a free-standing (100) film of 6 cation layers cut from polar orthorhombic (Pca21) ZrO2, polar axis c, 1×2 cell, bare, doped with 2 Al for Zr and 1 O vacancy per 51 Å² cell, dopants in the outermost cation layer; PBEsol on r2SCAN+rVV10 geometries (remark: not checked against measurements); Al solution energy referenced to α-Al2O3 and m-ZrO2: 0.049 eV per Al; change in vacuum-level discontinuity on dopant incorporation (surface near the dopants minus remote surface): 0.47 eV
gas-phase dissociation PH(NMe2)⁺ → PH⁺ + NMe2; ωB97M-V//ωB97X-D3(BJ) (remark: not checked against measurements); E_diss at 0 K: 6.32 eV
reaction SiH(SH)(g) → Si(SH)(g) + H(g); PBE0-D3(BJ)//ωB97X-D3(BJ) (remark: not checked against measurements); 0 K bond dissociation energy: 3.03 eV
CH3CNHCH3* on Rh(111); rev-vdW-DF2; total net Bader charge summed over the adsorbate atoms: -0.04 e; work function change upon adsorption at one adsorbate per 1.01 nm²: -1.08 eV; highest-frequency harmonic mode of the adsorbate: 3279 cm-1
amorphous SiO2, one HF molecule, at one cell's lowest site, centred 2.63 Å from the nearest atom of the undisturbed glass, closest contact H to O 1.73 Å; r2SCAN+rVV10 (remark: not checked against measurements; a learned potential made the glass); E(host + dissolved gas) − E(host) − E(free gas): -0.49 eV; zero-point energy (ZPE) contribution to the energy of solution: 0.07 eV
gas-phase dissociative electron attachment e⁻ + InMe2(OMe) → InMe2 + OCH3⁻; ωB97M-V//ωB97X-D3(BJ) (remark: not checked against measurements); reaction threshold energy from thermochemistry at 0 K: 1.89 eV
N occupying the oxygen site in amorphous 1:2:1 In-Ga-Zn oxide, O site originally coordinated by Ga (1.86 Å) and two In (2.06, 2.16 Å), EF at the CBM, referenced to ½N2 and ½O2; DD-PBE0 (remark: a learned potential made the glass; not checked against measurements, and a related check on crystals missed; one site in one model; may include the glass's own relaxation); defect formation energy E^f[X^q] for q = +1: 6.23 eV; defect formation energy E^f[X^q] for q = -1: 3.53 eV
gaseous WOCl4(OH2), name: aquatetrachlorooxotungsten; ωB97X-D3(BJ); smallest Cl–W–O bond angle: 79 degrees; θ_max(Cl–W–O): 101 degrees; O–W–O angle: 179 degrees
amorphous InGaZnO4 (a-InGaZnO4), Ga atom (bonded to 4 O; 3.79 Å from the defect) at an O vacancy (charge 0; the missing O was bonded to 1 In and 2 Zn; nearest metals Zn at 1.9 Å, In at 1.9 Å, Zn at 2.3 Å, Ga at 2.8 Å and Ga at 3.0 Å); HSE06 on r2SCAN geometries (remark: such values missed their lab check; a learned potential made the glass); NQCC C_Q for Ga-71: 11.3 MHz
N dangling bond with three Ga back bonds close to the interface of Al2O3 on (0001) GaN, 1.1 Å into the GaN from interface 2, the N face, (000-1), of GaN against Al2O3, total charge 0, reaction: N-H + H′2 → N-H′ + HH′; DFT-HSE06 (remark: one path at one site in one model; not checked against measurements); energy barrier from the initial state to the transition state: 1.89 eV; reverse activation energy: 1.89 eV; reaction energy: 0.00 eV
the reaction BI* → B* + I* on Mo(110); optB88-vdW//rev-vdW-DF2 (remark: not checked against measurements); reaction energy E_rxn, non-interacting separate adsorbates: -0.96 eV
gas-phase Ir(OAc)⁺ production via e⁻ + Ir(OAc)2 → Ir(OAc)⁺ + OAc + 2e⁻; ωB97M-V//ωB97X-D3(BJ) (remark: not checked against measurements); reaction threshold energy from thermochemistry at 0 K: 12.73 eV
the gas-phase reaction Ga(tBu)3 + NH3 → Ga(tBu)2(NH2) + isobutane; r2SCAN-D4//PBE0-D3(BJ) (remark: not checked against measurements); enthalpy of reaction at 298 K: -93.4 kJ/mol
GaAs (F-43m, cubic), Ga on As's site at the As core of the 90° Shockley partial, Burgers vector 1/6⟨112⟩, line along ⟨110⟩, glide plane (111), core structure: glide set, with the double-period reconstruction, one defect per 16.0 Å of line; DFT-r2SCAN (remark: not checked against measurements; includes the potential of a charged line, which depends on the cell); core-site defect level (-1/-2) above bulk Ev: 0.33 eV
tetragonal WSi2; DFT-PBEsol (remark: not checked against measurements); ballistic conductance per unit area across the (001) plane: 0.155 ×10¹⁵ S/m²; ballistic conductance per unit area across the (100) plane: 0.139 ×10¹⁵ S/m²; ballistic conductance per unit area across the (110) plane: 0.141 ×10¹⁵ S/m²; ballistic conductance per unit area across the (101) plane: 0.160 ×10¹⁵ S/m²; ballistic conductance per unit area across the (111) plane: 0.152 ×10¹⁵ S/m²; average Sharvin conductance per unit area over all plane orientations: 0.161 ×10¹⁵ S/m²
shorted SrRuO3(001)/PbTiO3(001)/SrRuO3(001) MFM stack (tetragonal P4mm ferroelectric, SrO electrode termination), 17 cation planes thick, ending in TiO2, cubic perovskite SrRuO3 strained to fit the film, abrupt single-domain model, with Sn in place of all the outermost cations at its top interface; LDA on r2SCAN+rVV10 geometries (remark: not checked against measurements; sensitive to spin; a band edge is near the Fermi level in r2SCAN+rVV10, so carriers may spill into the film; carriers spilled into the film in r2SCAN+rVV10, so barriers and fields reflect a pinned band edge, not the interface); ΦBn(P↑) − ΦBn(P↓), averaged over both interfaces: 0.03 eV
the aqueous equilibrium [MnCl(H2O)5]⁺ ⇌ [MnCl(OH)(H2O)4] + H⁺; PBE0-D3(BJ)/SMD//B3LYP-D4 with no outer waters and a literature proton hydration energy (remark: the same calculation in ωB97M-V/SMD missed its lab check; the method's mean absolute error on like measurements is 4.1 log units; a structure keeps a stray imaginary mode); pKa value at 25 °C: 15.7
neighbouring Se vacancies within a single Se atomic plane of free-standing monolayer 1T-ZrSe2; rev-vdW-DF2 (remark: a further charge may be stable); stable charge state at midgap Fermi level: 1 e
gas-phase ion-pair formation e⁻ + GaCl2(NEt2) → GaCl2⁻ + NEt2⁺ (rearranged) + e⁻; ωB97M-V//ωB97X-D3(BJ) (remark: not checked against measurements); reaction threshold energy from thermochemistry at 0 K: 5.09 eV
product complex for the gas-phase ligand-exchange reaction RhF6 + SiH2Cl2 → RhClF5 + SiH2ClF, S = 3/2; r2SCAN-D4//ωB97X-D3(BJ) (remark: not checked against measurements); ΔH(298 K) relative to separated reactants: -107.5 kJ/mol
Ge(110) surface with its remaining dangling bonds terminated by H, reaction NH3(g) → NH2* + H* (dissociative adsorption) at two bonded surface atoms (bare Ge and bare Ge), periodic surface cell, 1.36 nm²; rev-vdW-DF2//r2SCAN+rVV10 (remark: r2SCAN+rVV10 missed its lab check on barriers); activation energy from the adsorbed state: 1.58 eV; transition-state energy relative to the separated reactants: 0.55 eV; reverse activation energy: 1.35 eV
zinc-blende CdS (F-43m), Cl on S's site; DD-RSH-CAM + a hydrogenic model with r2SCAN's band mass (remark: this method missed its lab check); donor level (+/0) above Ev: 2.65 eV; donor level (+/0) below Ec: 0.03 eV; vs experiment: CdS (P63mc): defect level below the conduction band 32.7 meV (for Cl, donor, S site)
fivefold site of ScF3(100), reaction Sc* + 3 F* + Si(CH3)3(OCH3)(g) → Sc vacancy + ScF2(OCH3)(g) + SiF(CH3)3(g) at a top Sc atom (originally bonded to 5 F), 1.62 nm^2 surface supercell; rev-vdW-DF2//r2SCAN+rVV10 (remark: r2SCAN+rVV10 missed its lab check on which materials etch; the vacancy's form may be peculiar to r2SCAN+rVV10); overall reaction energy, normalized per atom removed: 5.01 eV
neutral Ca atom interacting with a neutral Mn atom in vacuum, lowest state found, head-on (180° c.m. scattering), c.m. energies; scalar-relativistic ωB97M-V (remark: not checked against measurements); minimum interatomic separation R_min in a collision at 1000 eV: 0.4939 Å; minimum interatomic separation R_min in a collision at 3000 eV: 0.3302 Å